At the r2SCAN level, one impact of a neutral 25 eV Ar atom on bare silicon (100) with p(2×2) dimer buckling (normal incidence, aimed 0.1 Å from the topmost Si atom, impact parameters 0.10 Å to top-layer Si and 1.82 Å to Si lying 1.4 Å below the top, slab temperature 0 K, at maximum force on the projectile) (remark: not checked against measurements; one trajectory, not a mean) shows a potential energy change ΔE_pot from the resting slab and far-off projectile of 9.76 eV.

According to r2SCAN, one impact of a neutral 25 eV F atom on pristine W(110) (incident along the normal, on a line that passes 0.87 Å from W at the top and 0.84 Å from W 2.1 Å below the top, slab at 0 K, at the moment of the greatest force on the projectile) (remark: not checked against measurements; one trajectory, not a mean) has a potential energy change ΔE_pot from the resting slab and far-off projectile of 12.69 eV.

At the PBEsol on r2SCAN geometries level, one impact of a neutral 14.3 eV Xe atom on pristine Pt(111) (θi = 45° from the normal, impact parameters b1 = 1.61 Å and b2 = 1.20 Å (both top-layer Pt), Ts = 0 K, at F_max on the projectile) (remark: not checked against measurements; one trajectory, not a mean) shows a potential energy change ΔE_pot from the resting slab and far-off projectile of 3.89 eV.